First-principles data

non-crystalline Zr₃₄.₁Sc₅.₁O₃₁N₂₉.₈; r2SCAN+rVV10 (remark: a learned potential made the glass); harmonic specific heat at 100 K 0.172 J/g·K; harmonic specific heat at 150 K 0.271 J/g·K; harmonic specific heat at 200 K 0.347 J/g·K; harmonic specific heat at 250 K 0.404 J/g·K; harmonic specific heat at 300 K 0.444 J/g·K; harmonic specific heat at 400 K 0.496 J/g·K